{"formula": "Sn2GeSiO8", "sg": "Cmm2", "xc": "DFT (PBEsol)", "harmonic mean of the directional hole effective masses [m_e]": 1.472}
{"formula": "NaMnAs", "sg": "P4/nmm", "case": "+1.2% biaxial strain in the (110) plane", "xc": "DFT (PBE)", "remark": "doubtful: the gap is so narrow that the bands may be inverted", "harmonic mean of the directional hole effective masses [m_e]": 0.368}
{"formula": "BBe2F2O3Rb", "sg": "R32", "xc": "mBJ", "harmonic mean of the directional hole effective masses [m_e]": 3.709}
{"formula": "HfSe2SnTe2", "sg": "C2", "case": "uniaxially strained by -0.75% along [100]", "xc": "DFT (PBE)", "remark": "doubtful", "harmonic mean of the directional hole effective masses [m_e]": 0.715}
{"formula": "ordered Ga1.5Al0.5O3", "sg": "R3", "case": "(0001) biaxial strain, ε = -1.5%", "xc": "DFT (PBE)", "harmonic mean of the directional hole effective masses [m_e]": 1.394, "strain energy per atom [meV atom⁻¹]": 6.760, "mean in-plane stress σ∥ (positive = tensile) [GPa]": -7.207}
{"formula": "CLi", "sg": "Immm", "case": "(100) biaxial strain, ε = -1.5%", "xc": "DFT-LDA", "remark": "doubtful", "harmonic mean of the directional hole effective masses [m_e]": 1.743}
{"formula": "ordered Ge0.5Si0.5O2", "sg": "P2_1", "case": "under 8 GPa pressure", "xc": "GLLB-SC", "remark": "doubtful", "harmonic mean of the directional hole effective masses [m_e]": 4.042}
{"formula": "La4O9Y2", "sg": "C2/m", "case": "(100) biaxial strain, ε = -0.75%", "xc": "r2SCAN meta-GGA", "harmonic mean of the directional hole effective masses [m_e]": 1.759, "strain energy per atom [meV atom⁻¹]": 0.997, "mean in-plane stress σ∥ (positive = tensile) [GPa]": -1.293}
{"formula": "MoO5Zr", "sg": "Pm", "xc": "DFT (PBE)", "harmonic mean of the directional hole effective masses [m_e]": 1.970}
{"formula": "BiCdClS2", "sg": "Pnma", "case": "(100) biaxial strain, ε = -2%", "xc": "DFT (PBE)", "harmonic mean of the directional hole effective masses [m_e]": 4.149, "strain energy per atom [meV atom⁻¹]": 3.495, "mean in-plane stress σ∥ (positive = tensile) [GPa]": -1.142}
{"formula": "ordered W0.25Mo0.75Se2", "sg": "Pmm2", "case": "shear strain of +1.2% between the [100] and [010] directions", "xc": "DFT (PBE)", "harmonic mean of the directional hole effective masses [m_e]": 0.857}
{"formula": "AlGaO3", "sg": "R3c", "xc": "DFT-LDA", "harmonic mean of the directional hole effective masses [m_e]": 1.458}
{"formula": "O6PbSn2Sr", "sg": "P4/mmm", "xc": "DFT (PBE)", "remark": "doubtful", "harmonic mean of the directional hole effective masses [m_e]": 1.277}
{"formula": "ordered GaP0.25As0.5Sb0.25", "sg": "I-42m", "xc": "DFT (PBE)", "remark": "doubtful: the gap is so narrow that the bands may be inverted", "harmonic mean of the directional hole effective masses [m_e]": 0.046}
{"formula": "InKSe2", "sg": "I-42d", "xc": "DFT (PBE)", "harmonic mean of the directional hole effective masses [m_e]": 0.660}
{"formula": "Cs2ZnBr4", "sg": "Pnma", "case": "+1.5% uniaxial strain along [010]", "xc": "DFT (PBE)", "harmonic mean of the directional hole effective masses [m_e]": 1.292, "strain energy per atom [meV atom⁻¹]": 0.286, "σ_uniaxial (tensile > 0) [GPa]": 0.179}
{"formula": "rhombohedral perovskite cesium triiodogermanate", "xc": "PBE+D3", "harmonic mean of the directional hole effective masses [m_e]": 0.137}
{"formula": "LiMg6InO8", "sg": "P4/mmm", "xc": "mBJ", "remark": "doubtful", "harmonic mean of the directional hole effective masses [m_e]": 1.918}
{"formula": "NaLiNb2O6", "sg": "R3", "case": "at 12 GPa", "xc": "DFT (PBE)", "remark": "doubtful", "harmonic mean of the directional hole effective masses [m_e]": 2.507}
{"formula": "Cl3CsCu2", "sg": "Cmcm", "case": "(001) biaxial strain, ε = +1.5%", "xc": "r2SCAN meta-GGA", "remark": "doubtful", "harmonic mean of the directional hole effective masses [m_e]": 4.201}
{"formula": "ordered Ba0.5Sr0.5Cd2As2", "sg": "P-3m1", "case": "under 2 GPa pressure", "xc": "DFT (PBE)", "remark": "doubtful: the gap is so narrow that the bands may be inverted", "harmonic mean of the directional hole effective masses [m_e]": 0.070}
{"formula": "ordered Si2.5Ge0.5C2", "sg": "I-4", "xc": "DFT (PBE)", "harmonic mean of the directional hole effective masses [m_e]": 0.637, "Hill shear modulus [GPa]": 139.3, "E_VRH [GPa]": 327.1, "elastic constant C11 [GPa]": 322.7, "elastic constant C12 [GPa]": 74.03}
{"formula": "ordered LiTa0.5Nb0.5O3", "sg": "R-3", "case": "ε = +2% along [1-100], all other strain components zero", "xc": "PW91", "remark": "doubtful", "harmonic mean of the directional hole effective masses [m_e]": 1.832}
{"formula": "BaHg2S7Si2", "sg": "Pc", "xc": "DFT (PBEsol)", "harmonic mean of the directional hole effective masses [m_e]": 1.790}